| Compound | Case | Theory | Remark | log10 of the net rate per site in s⁻¹ at 150 °C, for this reaction in the absence of competing ones | log10 of the net rate per site in s⁻¹ at 250 °C, for this reaction in the absence of competing ones | log10 of the net rate per site in s⁻¹ at 350 °C, for this reaction in the absence of competing ones |
|---|---|---|---|---|---|---|
| bare Cu(111) | reaction HfCp(NMe2)3 → Hf(C5H5)(NMe2)2* + NMe2* (HfCp(NMe2)3 = (cyclopentadienyl)tris(dimethylamido)hafnium) at a full inhibitor layer of pyridine (bound by pyridine → C5H4N* + ½ H2; 4.7 per nm²), less one molecule per cell,, 1.48 nm² cell, gas at 10 Pa | transition-state theory on optB88-vdW//r²SCAN+rVV10 | not checked against measurements; from a constrained structure, not a true saddle; the final products' energy is unknown; with estimated vibrations | -29.2 | -24.7 | -21.6 |